Computed values

Al substituting for Ni at the Σ5 (210)[001] symmetric tilt grain boundary in CsCl-type NiAl, substituting on the most compressed Ni site, one antisite atom per 0.73 nm²; r²SCAN (remark: not checked against measurements); segregation energy from a substitutional site in bulk NiAl (negative if bound) -0.86 eV